Calculated properties

gallium antimonide-I by r2SCAN+rVV10 -> formation enthalpy -0.2 eV per atom; vs experimental value: formation enthalpy -44 kJ/mol, or -0.228 eV/atom (zincblende, 298 K)